## CuGdGe (P-6m2)
r2SCAN results
magnetic moment: 2.46 μB/atom

## Ni2Ag3O4 (P63/mmc)
r2SCAN results
remark: the magnetic order is undecided
magnetic moment: 0.22 μB/atom

## LaCs2S2 (R-3m)
r2SCAN+rVV10 results
magnetic moment: 0.00 μB/atom

## LiCr2VO6 (R3)
r2SCAN results
magnetic moment: 0.00 μB/atom

## dicesium oxide (P21/c)
r2SCAN+rVV10 results
magnetic moment: 0.00 μB/atom

## ferrous phosphite (P21)
r2SCAN+U results
magnetic moment: 0.00 μB/atom

## Eu2CaH4Br2 (I4/mmm)
r2SCAN results
magnetic moment: 1.56 μB/atom

## CaPd2In (Fm-3m)
PBE results
magnetic moment: 0.00 μB/atom

## K2CrBr4 (P4/mmm)
r2SCAN+rVV10 results
magnetic moment: 0.00 μB/atom

## Al2PtLu (Cmcm)
r2SCAN results
magnetic moment: 0.00 μB/atom

## V7O3 (C2/m)
r2SCAN results
magnetic moment: 0.00 μB/atom

## CaLa2VO6 (P21/c)
r2SCAN+U results
magnetic moment: 0.10 μB/atom

## chalcopyrite CuGaTe2 (I-42d)
PBE results
magnetic moment: 0.00 μB/atom

## MnSrCl4 (P2/c)
r2SCAN+U results
magnetic moment: 0.00 μB/atom

## Zr2TiO3 (P-62m)
PBE results
magnetic moment: 0.00 μB/atom

## Li2Fe3TeO8 (C2/m)
r2SCAN+U results
magnetic moment: 0.00 μB/atom